DFT results

Q: What does PBEsol + SOC give for CaBi (P63/mmc)?
A: The bulk resistivity at room temperature is 18 μΩ cm.

Q: What does r²SCAN give for tetragonal W4VSi10 (I4/mmm)?
A: The bulk resistivity at room temperature is 22 μΩ cm.

Q: What does PBEsol give for tetragonal CoMnCaGe2 (I-4m2)?
A: The bulk resistivity at room temperature is 27 μΩ cm.

Task: estimate the r²SCAN result for B2 RuHf (Pm-3m).
Answer: bulk resistivity at room temperature 6 μΩ cm

Task: estimate the r²SCAN result for orthorhombic Sn2IrCa (Cmcm).
Answer: bulk resistivity at room temperature 21 μΩ cm